r2SCAN predicts that TaY6O12 (R-3) has a smallest principal value of ħω_p of 0.53 eV, a principal plasma energy ratio ħω_p,mid/ħω_p,max of 1, a solar absorptance α_s (flat surface) of 88 %, a T_vis (daylight, 200 nm thick film) of 52 %, a localised surface plasmon Q factor (−ε_1/ε_2) for 555 nm light of 0.00 and a reflectance at 555 nm of 8 %.

PBEsol gives Hf4AlN3 (P6_3/mmc) (wavelength: 555, thickness: 200) a smallest principal value of ħω_p of 2.79 eV, a principal plasma energy ratio ħω_p,mid/ħω_p,max of 0.92, a reflectance at 555 nm of 66 %, a localised surface plasmon Q factor (−ε_1/ε_2) for 555 nm light of 0.44, a lightness in CIE L*a*b* colour space of 84.7 and a CIELAB red–green component of -6.

r2SCAN gives Ti3Sc5N8 (R-3m) a smallest principal value of ħω_p of 5.11 eV, a principal plasma energy ratio ħω_p,mid/ħω_p,max of 1, a solar absorptance α_s (flat surface) of 50 %, a T_vis (daylight, 10 nm thick film) of 73 %, a localised surface plasmon Q factor (−ε_1/ε_2) for 633 nm light of 0.00 and a reflectance at 633 nm of 8 %.

r2SCAN gives B1 ScSe a smallest principal value of ħω_p of 6.01 eV, a principal plasma energy ratio ħω_p,mid/ħω_p,max of 1, a solar absorptance α_s (flat surface) of 36 %, a T_vis (daylight, 200 nm thick film) of 1 %, a localised surface plasmon Q factor (−ε_1/ε_2) for 555 nm light of 0.95 and a reflectance at 555 nm of 48 %.

r2SCAN predicts that Zn3Sr2Ge (Pmm2) (wavelength: 633, thickness: 10) has a smallest principal value of ħω_p of 3.71 eV, a principal plasma energy ratio ħω_p,mid/ħω_p,max of 0.99, an energy width ΔE of the transparent range above the lowest plasmon resonance of 0.00 eV, a reflectance at 633 nm of 53 %, a localised surface plasmon Q factor (−ε_1/ε_2) for 633 nm light of 0.48 and a lightness in CIE L*a*b* colour space of 76.

r2SCAN+rVV10 predicts that Y3LiTe4 (R-3m) has a smallest principal value of ħω_p of 1.51 eV, a principal plasma energy ratio ħω_p,mid/ħω_p,max of 1, a solar absorptance α_s (flat surface) of 59 %, a T_vis (daylight, 10 nm thick film) of 75 %, a localised surface plasmon Q factor (−ε_1/ε_2) for 633 nm light of 0.00 and a reflectance at 633 nm of 13 %.

r2SCAN gives Pd5Te2 (C2/m) a smallest principal value of ħω_p of 3.09 eV, a principal plasma energy ratio ħω_p,mid/ħω_p,max of 0.94 and a mean interband contribution to Im ε between 800 and 2500 nm of 37.7.

r2SCAN predicts that Cu7Zn9 (Pm-3m) (wavelength: 633, thickness: 10) has a smallest principal value of ħω_p of 9.43 eV, a principal plasma energy ratio ħω_p,mid/ħω_p,max of 1, an energy width ΔE of the transparent range above the lowest plasmon resonance of 0.00 eV, a reflectance at 633 nm of 95 %, a localised surface plasmon Q factor (−ε_1/ε_2) for 633 nm light of 10.30 and a lightness in CIE L*a*b* colour space of 88.

r2SCAN predicts that ZrY4N5 (I4/m) has a smallest principal value of ħω_p of 3.93 eV, a principal plasma energy ratio ħω_p,mid/ħω_p,max of 0.93, a solar absorptance α_s (flat surface) of 57 %, a T_vis (daylight, 10 nm thick film) of 88 %, a localised surface plasmon Q factor (−ε_1/ε_2) for 633 nm light of 0.00 and a reflectance at 633 nm of 7 %.

r2SCAN predicts that Y2SbTe (R-3m) has a smallest principal value of ħω_p of 4.20 eV, a principal plasma energy ratio ħω_p,mid/ħω_p,max of 1, a solar absorptance α_s (flat surface) of 59 %, a T_vis (daylight, 10 nm thick film) of 53 %, a localised surface plasmon Q factor (−ε_1/ε_2) for 800 nm light of 0.00 and a reflectance at 800 nm of 14 %.

r2SCAN gives Sn4CuS8 (F-43m) a smallest principal value of ħω_p of 2.62 eV, a principal plasma energy ratio ħω_p,mid/ħω_p,max of 1, a solar absorptance α_s (flat surface) of 73 %, a T_vis (daylight, 10 nm thick film) of 68 %, a localised surface plasmon Q factor (−ε_1/ε_2) for 633 nm light of 0.00 and a reflectance at 633 nm of 23 %.

r2SCAN predicts that YCI (C2/m) has a smallest principal value of ħω_p of 0.60 eV, a principal plasma energy ratio ħω_p,mid/ħω_p,max of 0.64, a solar absorptance α_s (flat surface) of 61 %, a T_vis (daylight, 10 nm thick film) of 87 %, a localised surface plasmon Q factor (−ε_1/ε_2) for 633 nm light of 0.00 and a reflectance at 633 nm of 33 %.

r2SCAN gives Sc2BiO2 (I4/mmm) a smallest principal value of ħω_p of 0.39 eV, a principal plasma energy ratio ħω_p,mid/ħω_p,max of 1, a solar absorptance α_s (flat surface) of 50 % and a T_vis (daylight, 20 nm thick film) of 35 %.

r2SCAN gives Sc4TiN5 (I4/mmm) a smallest principal value of ħω_p of 2.38 eV, a principal plasma energy ratio ħω_p,mid/ħω_p,max of 1, a solar absorptance α_s (flat surface) of 64 %, a T_vis (daylight, 10 nm thick film) of 63 %, a localised surface plasmon Q factor (−ε_1/ε_2) for 633 nm light of 0.00 and a reflectance at 633 nm of 20 %.

PBEsol predicts that NbZrC2 (R-3m) (wavelength: 633, thickness: 10) has a smallest principal value of ħω_p of 5.42 eV, a principal plasma energy ratio ħω_p,mid/ħω_p,max of 0.93, a reflectance at 633 nm of 30 %, a localised surface plasmon Q factor (−ε_1/ε_2) for 633 nm light of 0.00, a lightness in CIE L*a*b* colour space of 66 and a CIELAB red–green component of -3.

r2SCAN predicts that cubic VSrO3 has a smallest principal value of ħω_p of 3.26 eV, a principal plasma energy ratio ħω_p,mid/ħω_p,max of 1, a solar absorptance α_s (flat surface) of 67 %, a T_vis (daylight, 10 nm thick film) of 92 %, a localised surface plasmon Q factor (−ε_1/ε_2) for 633 nm light of 0.00 and a reflectance at 633 nm of 10 %.